First-principles data

## Bi3O2S3 [I4/mmm]
r2SCAN+rVV10 results
calculated density: 7.63 g/cm³
formation energy ΔE$_{cp}$ relative to the most competing phases: 31 meV/atom
atomisation energy per atom: 3.66 eV atom⁻¹

## TiGeO$_3$ [R$\bar{3}$, #148]
optB86b-vdW results
total magnetic moment per atom: 0.00 μB/atom

## Cd2ZnS3 [Cmc21]
r2SCAN+rVV10 results
calculated energy band gap: 1.88 eV

## Zn2Mn3O8 [C2/m]
DFT (r2SCAN) results
E$_{form}$: -1.92 eV atom⁻¹